[PBE0-D3(BJ) on r²SCAN+rVV10 geometries] a-SiCN:H (39 at.% H, Si36N22C28H54), one H2 molecule, at one cell's lowest site, centred 2.61 Å from the nearest atom of the undisturbed glass, closest contact H to H 2.62 Å (remark: not checked against measurements; the glass is a bond-switching model): solution energy E_sol (gas-phase reference, negative = bound) = -0.13 eV
[r²SCAN on r²SCAN+rVV10 geometries] methylated silica glass (SiCOH) with three Si atoms per methyl group (simulation cell Si30C10O55H30), one Kr atom, at one cell's lowest site, centred 2.74 Å from the nearest atom of the undisturbed glass, closest contact Kr to H 3.02 Å (remark: not checked against measurements; the glass is a bond-switching model): solution energy E_sol (gas-phase reference, negative = bound) = -0.04 eV
[PBEsol on r²SCAN geometries] aluminum interstitial in amorphous Ta2N, relaxed from the largest voids, mean over sites (remark: not checked against measurements; a learned potential made the glass; the glass settled further at some sites): formation energy with μ_Al = E(bulk Al) = -0.10 eV
[r²SCAN on r²SCAN+rVV10 geometries] hydrogenated amorphous silicon, with 10% H (modelled as H12Si108), one triplet O2 molecule, at one cell's lowest site, centred 2.39 Å from the nearest atom of the undisturbed glass, closest contact O to H 2.43 Å (remark: not checked against measurements; a learned potential made the glass; the search can miss sites where the gas takes an electron or reacts; for the intact gas, which may also react with the glass): solution energy E_sol (gas-phase reference, negative = bound) = 0.08 eV
[optB86b-vdW on r²SCAN geometries] molybdenum disilicide (I4/mmm, tetragonal), Ni replacing Si, rich limits set by the pure elements or spontaneous vacancies, ignoring other compounds (remark: not checked against measurements; may not be converged with the cell's size): solution energy of Ni under Mo-rich conditions, relative to bulk Ni = 0.76 eV, solution energy of Ni under Si-rich conditions, relative to bulk Ni = 1.45 eV
[RPBE on rescaled r²SCAN geometries] titanium trialuminide (I4/mmm, tetragonal), F bound to the Ti vacancy, F next to 3 Al, including the vacancy's formation, F taken from HF with release of H2, removed Ti referred to the pure element (remark: not checked against measurements): solution energy E_sol excluding zero-point energy = 2.52 eV, solution energy E_sol with r²SCAN ZPE = 2.45 eV
[RPBE on r²SCAN geometries] iridium oxide (P4_2/mnm, tetragonal), Al replacing O, rich limits set by the pure elements or spontaneous vacancies, ignoring other compounds (remark: not checked against measurements): solution energy of Al under Ir-rich conditions, relative to bulk Al = 0.88 eV, solution energy of Al under O-rich conditions, relative to bulk Al = 1.79 eV
[optB86b-vdW on r²SCAN geometries] molybdenum mononitride (Pnma, orthorhombic), Si replacing N (remark: not checked against measurements; the perfect host can distort, which makes this less sure): dissolution energy of Si with bulk Si and N2 as reference states = 4.23 eV
[PBEsol on rescaled r²SCAN geometries] copper dialuminide (I4/mcm, tetragonal), C in an interstitial position, most stable site, C next to 4 Al, C taken from diamond (remark: not checked against measurements): solution energy E_sol excluding zero-point energy = 1.37 eV
[PBEsol on r²SCAN geometries] Ti5Si3 (P63/mcm), interstitial Mo (remark: not checked against measurements; a lower, disordered structure isn't counted; it pushes an atom of Si off its site): heat of solution of Mo from bulk molybdenum = 2.57 eV
[PBE0-D3(BJ) on r²SCAN+rVV10 geometries] SiO2 glass, one He atom, at one cell's lowest site, centred 3.05 Å from the nearest atom of the undisturbed glass, closest contact He to O 3.06 Å (remark: not checked against measurements; a learned potential made the glass): solution energy E_sol (gas-phase reference, negative = bound) = -0.06 eV
[r²SCAN+rVV10 on r²SCAN geometries] single Al impurity atom in glassy SiO2 with 1 OH group to 6 Si, charge +2, Fermi level at mid-gap, mean over cells' lowest sites (remark: not checked against measurements; the glass is a bond-switching model): formation energy with μ_Al = E(bulk Al) = 1.78 eV, E_sol vs. isolated Al atom = -1.96 eV